Simulation summary

Q: What does SCAN give for neutral antisite arsenic on the phosphorus sublattice (As(P)) (site 3 of 4) in AlIn5P4As2 (space group Pm) (24-atom simulation cell, with respect to the elemental phases) (remark: doubtful: it includes the strain energy of another functional's geometry)?
A: The formation energy is 0.06 eV.

Q: What does DFT-PBEsol give for the neutral oxygen interstitial (O(i)) in Ga2RuV5 (space group P-4m2) (32-atom simulation cell, with respect to the elemental phases)?
A: The formation energy is -2.39 eV.

Q: What does DFT-PBEsol give for a neutral vacant palladium site (Va(Pd)) (site 1 of 3) in Pd3Cr (space group Fmmm) (32-atom cell, Pd-rich growth conditions)?
A: The formation energy is 1.77 eV.

Q: What does WC give for a neutral vacant gallium site (Va(Ga)) (8-fold site) in Ga3Pt4MgSr2 (space group P-4m2) (40-atom simulation cell, with respect to the elemental phases) (remark: doubtful: it includes the strain energy of another functional's geometry)?
A: The formation energy is 2.05 eV.